{"compound": "Li2YGa", "space_group": "Pmma", "method": "GGA-PBE", "ΔEf [eV atom⁻¹]": -0.3}
{"compound": "K₂AuBr₄", "space_group": "P2/m", "method": "r²SCAN+rVV10", "ΔEf [eV atom⁻¹]": -1.2}
{"compound": "rubidium cobalt trichloride (RbCoCl₃)", "space_group": "P6₃/mmc", "method": "r²SCAN+rVV10", "ΔEf [eV atom⁻¹]": -1.6}
{"compound": "In4SnTeBr4", "space_group": "I4/m", "method": "HSEsol", "ΔEf [eV atom⁻¹]": -0.5}
{"compound": "SrMgF4", "space_group": "Cmc21", "method": "r²SCAN0", "ΔEf [eV atom⁻¹]": -4.1}
{"compound": "IrSbAs", "space_group": "P2₁/c", "method": "r²SCAN+rVV10", "ΔEf [eV atom⁻¹]": -0.5}
{"compound": "Rb₂ThCl₆", "space_group": "Fm3̄m", "method": "r²SCAN+rVV10", "ΔEf [eV atom⁻¹]": -2.5}
{"compound": "Cs₂RbBiF₆", "space_group": "Fm3̄m", "method": "PBE0", "ΔEf [eV atom⁻¹]": -2.7}
{"compound": "CsTlF2", "space_group": "Fd-3m", "method": "PBE0", "ΔEf [eV atom⁻¹]": -2.2}
{"compound": "Ni₃PtB", "space_group": "Pm3̄m", "method": "r²SCAN", "ΔEf [eV atom⁻¹]": 0.0}
{"compound": "Na₂Li₂Ba", "space_group": "I4/mmm", "method": "GGA-PBE", "ΔEf [eV atom⁻¹]": 0.0}
{"compound": "gadolinium vanadate (GdVO₄)", "space_group": "I4₁/amd", "method": "r²SCAN+U", "ΔEf [eV atom⁻¹]": -3.2}